Compound & Case & Theory & Remark & Cl 2p3/2 binding energy shift relative to the average over inequivalent Cl atoms bonded to Ta in gas-phase TaCl5 [eV] \\
\hline
a-SiO2 with OH coverage of 4.1 nm⁻² & Cl atom (in Cl3Ta; bonded to Ta; accepting an H bond from O; Cl-Ta 2.37 Å) of the adsorbed product of the step O-H* + O-TaCl4* → (O)2TaCl3* + HCl (earlier: TaCl5 binds at O-H and loses Cl as HCl), coverage 0.69 per nm² & PBEsol ΔSCF on r²SCAN+rVV10 geometries & not checked against measurements; one small patch, and a learned potential made the glass; the surface is metastable, as it has a lower form; the product may have lower forms & -1.12 \\